- loss of Cl⁻ from gaseous TiClBr₂⁻ to give TiBr₂: ωB97M-V//ωB97X-D3(BJ) (remark: not checked against measurements) dissociation energy at 0 K 3.09 eV
- gas-phase dissociation AlHEt2⁺ → AlEt2 + H⁺: ωB97M-V//ωB97X-D3(BJ) (remark: not checked against measurements) dissociation energy at 0 K 8.62 eV
- gas-phase dissociation B(CH2SiMe3)Cl2⁻ → B(CH2SiMe3)Cl + Cl⁻: ωB97M-V//ωB97X-D3(BJ) (remark: not checked against measurements; the ion is at best metastable) dissociation energy at 0 K 1.64 eV
- gas-phase dissociation CF3OO⁺ (in loosely held pieces) → CF3⁺ + O2, parent molecule: trifluoromethylperoxyl radical: ωB97M-V//ωB97X-D3(BJ) (remark: not checked against measurements) dissociation energy at 0 K 0.23 eV
- gas-phase dissociation RhCp(py)⁻ (rearranged) → Rh(py) + Cp⁻, py: pyridine: ωB97M-V//ωB97X-D3(BJ) (remark: not checked against measurements) dissociation energy at 0 K 2.40 eV
- gas-phase dissociation W(O)Me⁺ → WMe⁺ + O: ωB97M-V//ωB97X-D3(BJ) (remark: not checked against measurements) dissociation energy at 0 K 6.99 eV
- gas-phase dissociation MoO2Cl2(NMe3)⁺ (in loosely held pieces) → MoOCl2(NMe3)⁺ + O: ωB97M-V//ωB97X-D3(BJ) (remark: not checked against measurements) dissociation energy at 0 K 4.19 eV
- gas-phase dissociation AlH(NMe3)⁻ (in loosely held pieces) → AlH⁻ + NMe3: ωB97M-V//ωB97X-D3(BJ) (remark: not checked against measurements; more diffuse functions might bind the anion more; the ion is at best metastable; a dipole-bound anion wouldn't show in this basis) dissociation energy at 0 K 0.14 eV
- gas-phase dissociation Se(SiMe3)Cl⁺ → SeCl⁺ + SiMe3: ωB97M-V//ωB97X-D3(BJ) (remark: not checked against measurements) dissociation energy at 0 K 4.41 eV
- gas-phase dissociation FeMe2⁻ → FeMe + CH3⁻: ωB97M-V//ωB97X-D3(BJ) (remark: not checked against measurements) dissociation energy at 0 K 3.44 eV
- gas-phase dissociation AlH(SMe)⁺ → AlH⁺ + SMe: ωB97M-V//ωB97X-D3(BJ) (remark: not checked against measurements) dissociation energy at 0 K 3.64 eV
- the gas-phase dissociation ZrCl3(NCO)⁻ → ZrCl2(NCO)⁻ + Cl: ωB97M-V//ωB97X-D3(BJ) (remark: not checked against measurements; a ground state's spin is unsure; spin-contaminated) dissociation energy at 0 K 5.17 eV